Simulation summary

LAK on r²SCAN geometries predicts that an O atom (bonded to 3 Ga; 3.96 Å from the defect) at interstitial H (charge -1; as H on metal; nearest metals Ga at 1.6 Å, Ga at 2.5 Å, Ga at 3.0 Å, Ga at 3.2 Å and Ga at 3.3 Å) in amorphous Ga2O3 (remark: such values missed their lab check; a learned potential made the glass; usually not the lowest form at this charge; includes a lasting rearrangement of the glass) has a ¹⁷O NMR quadrupolar coupling parameter C_Q of 4.40 MHz.
rev-vdW-DF2 gives an ordered monolayer of the carboxylic acid C7HF5O2 (R-COOH → RCOO* + H*, R = pentafluorophenyl, H* on a surface anion) on adsorbate-free Cu2O(111) (3.23 molecules/nm², 2 per cell) (remark: this kind of calculation missed its lab check; such changes were mostly too negative; a non-stoichiometric surface may be more stable; includes a rearrangement of the surface) a work function shift ΔΦ on coating (vacuum-level step, excluding band bending) of 0.68 eV.
r²SCAN with half a core hole predicts that an O atom (neighbours Ga at 1.93 Å (which has 6 O), In at 2.09 Å (5 O), In at 2.12 Å (6 O)) in amorphous In-Ga oxide (In:Ga = 1:1) (defect-free, quenched sample 5, 1 eV broadening, energy scale calibrated to ZnO's measured peak) (remark: not checked against measurements; a learned potential made the glass) has an O K-edge XANES peak height (absolute cross section, peak 1 of 3) of 0.82 Mb, a σ_abs at O K-edge peak 2 of 3 of 0.85 Mb and an O K-edge XANES peak cross-section (peak 3 of 3) of 0.98 Mb.
B2GP-PLYP-D3(BJ)//ωB97X-D3(BJ) gives the gas-phase dissociation NbCl4(NHtBu) → NbCl4 + NHtBu (remark: not checked against measurements) a BDE at 0 K of 2.89 eV.